DFT results

We ran GGA-PBEsol on Fe$_7$O$_8$ (R$\bar{3}$m) (uniaxial [0001] strain of -1.5%) and found that its cell volume per atom is 9.8 A^3/atom.
When ZrHfS$_4$ (P$\bar{1}$) is calculated with PET-OMat-S+D3(BJ) (machine-learned potential), the heat of formation is -1.69 eV/atom.
When AlWTi (P$\bar{6}$m2) is calculated with MACE-MPA-0 (machine-learned potential), the cell volume per atom is 15.8 A^3/atom.
We ran GGA-PBE on GeSi3 (C2/m) (+0.75% uniaxial strain along [100]) and found that its cell volume per atom is 21.4 A^3/atom.